{"formula": "cubic cadmium telluride", "case": "gap: HSE06, wavelength: 589, thickness: 500", "xc": "r2SCAN+rVV10 with independent particles and HSE06's gap", "electronic permittivity by independent particles": 7.17, "experiment": "electronic permittivity = 7.2 (cubic)"}
{"formula": "orthorhombic perovskite calcium hafnate", "case": "gap: HSE06, wavelength: 589, thickness: 500", "xc": "r2SCAN+rVV10 with independent particles and HSE06's gap", "electronic permittivity by independent particles": 3.84}
{"formula": "RbKP2O6", "sg": "C2, #5", "case": "gap: HSE06, wavelength: 589, thickness: 500", "xc": "r2SCAN with independent particles and HSE06's gap", "electronic permittivity by independent particles": 2.29}
{"formula": "Sb2Te2Se", "sg": "R3m, #160", "case": "gap: HSE06, wavelength: 589, thickness: 500", "xc": "r2SCAN+D4 with independent particles and HSE06's gap", "electronic permittivity by independent particles": 35.49}
{"formula": "thulium oxide", "sg": "C2/m, #12", "case": "gap: HSE06, wavelength: 589, thickness: 500", "xc": "PBE with independent particles and HSE06's gap", "electronic permittivity by independent particles": 3.90}
{"formula": "Ag2PdCl5", "sg": "P-1", "case": "gap: HSE06, wavelength: 589, thickness: 500", "xc": "r2SCAN with independent particles and HSE06's gap", "electronic permittivity by independent particles": 17.36}
{"formula": "tetragonal bismuth oxyiodide", "case": "gap: HSE06, wavelength: 589, thickness: 500", "xc": "r2SCAN+rVV10 with independent particles and HSE06's gap", "electronic permittivity by independent particles": 6.98}
{"formula": "rubidium lithium lutetium sulfide (RbLiLu2S4)", "sg": "R-3m, #166", "case": "gap: HSE06, wavelength: 589, thickness: 500", "xc": "r2SCAN+rVV10 with independent particles and HSE06's gap", "electronic permittivity by independent particles": 5.07}
{"formula": "Hg2I3Br", "sg": "Pmm2, #25", "case": "gap: HSE06, wavelength: 589, thickness: 500", "xc": "r2SCAN+D3 with independent particles and HSE06's gap", "electronic permittivity by independent particles": 5.19}
{"formula": "SnP7", "sg": "R-3", "case": "gap: HSE06, wavelength: 589, thickness: 500", "xc": "r2SCAN with independent particles and HSE06's gap", "electronic permittivity by independent particles": 7.87}
{"formula": "cesium gold antimonide (Cs3Au3Sb2)", "sg": "R-3m, #166", "case": "gap: HSE06, wavelength: 589, thickness: 500", "xc": "r2SCAN+rVV10 with independent particles and HSE06's gap", "electronic permittivity by independent particles": 8.02}
{"formula": "cadmium germanium phosphide", "sg": "Pna2_1, #33", "case": "gap: HSE06, wavelength: 589, thickness: 500", "xc": "r2SCAN+D4 with independent particles and HSE06's gap", "electronic permittivity by independent particles": 9.66, "experiment": "CdGeP2 (chalcopyrite, I-42d): electronic permittivity = 9.85"}
{"formula": "V2O3", "sg": "P21/m", "case": "gap: HSE06, wavelength: 589, thickness: 500", "xc": "r2SCAN+U with independent particles and HSE06's gap", "electronic permittivity by independent particles": 4.53}
{"formula": "lithium chromium oxide (Li5Cr3O8)", "sg": "P1, #1", "case": "gap: HSE06, wavelength: 589, thickness: 500", "xc": "r2SCAN+U with independent particles and HSE06's gap", "electronic permittivity by independent particles": 5.84}
{"formula": "arsenic trioxide", "sg": "Fdd2, #43", "case": "gap: HSE06, wavelength: 589, thickness: 500", "xc": "r2SCAN+rVV10 with independent particles and HSE06's gap", "electronic permittivity by independent particles": 3.56}
{"formula": "sodium hydrosulfide", "sg": "P2_1/m, #11", "case": "gap: HSE06, wavelength: 589, thickness: 500", "xc": "r2SCAN+rVV10 with independent particles and HSE06's gap", "electronic permittivity by independent particles": 3.31}
{"formula": "manganese iron oxide (MnFeO2)", "sg": "C2/m, #12", "case": "gap: HSE06, wavelength: 589, thickness: 500", "xc": "r2SCAN+U with independent particles and HSE06's gap", "electronic permittivity by independent particles": 4.66}
{"formula": "rubidium zinc arsenide (RbZn4As3)", "sg": "P4/mmm, #123", "case": "gap: HSE06, wavelength: 589, thickness: 500", "xc": "r2SCAN with independent particles and HSE06's gap", "electronic permittivity by independent particles": 10.12}
{"formula": "RbTlSbF5", "sg": "Cm, #8", "case": "gap: HSE06, wavelength: 589, thickness: 500", "xc": "r2SCAN+rVV10 with independent particles and HSE06's gap", "electronic permittivity by independent particles": 2.98}
{"formula": "TlMgPS4", "sg": "I222, #23", "case": "gap: HSE06, wavelength: 589, thickness: 500", "xc": "r2SCAN+rVV10 with independent particles and HSE06's gap", "electronic permittivity by independent particles": 4.95}
{"formula": "CuPSe4", "sg": "C2/c", "case": "gap: HSE06, wavelength: 589, thickness: 500", "xc": "r2SCAN with independent particles and HSE06's gap", "electronic permittivity by independent particles": 7.46}
{"formula": "TlLu2AsSe2", "sg": "P-3m1", "case": "gap: HSE06, wavelength: 589, thickness: 500", "xc": "r2SCAN with independent particles and HSE06's gap", "electronic permittivity by independent particles": 9.07}
{"formula": "calcium metatantalate", "sg": "Pmc2_1, #26", "case": "gap: HSE06, wavelength: 589, thickness: 500", "xc": "r2SCAN with independent particles and HSE06's gap", "electronic permittivity by independent particles": 4.30}
{"formula": "magnesium cobalt hydride", "sg": "I4mm, #107", "case": "gap: HSE06, wavelength: 589, thickness: 500", "xc": "r2SCAN+rVV10 with independent particles and HSE06's gap", "electronic permittivity by independent particles": 6.01}
{"formula": "rubidium sodium molybdenum fluoride (Rb2NaMoF6)", "sg": "Fm-3m, #225", "case": "gap: HSE06, wavelength: 589, thickness: 500", "xc": "r2SCAN with independent particles and HSE06's gap", "electronic permittivity by independent particles": 2.24}
{"formula": "cesium copper gold selenide (Cs2CuAuSe6)", "sg": "C2, #5", "case": "gap: HSE06, wavelength: 589, thickness: 500", "xc": "r2SCAN+rVV10 with independent particles and HSE06's gap", "electronic permittivity by independent particles": 7.62}
{"formula": "zinc-blende magnesium selenide", "case": "gap: G0W0, wavelength: 589, thickness: 500", "xc": "r2SCAN+rVV10 with independent particles and G0W0's gap", "electronic permittivity by independent particles": 3.97, "experiment": "MgSe (rock salt, Fm-3m): electronic permittivity = 5.9"}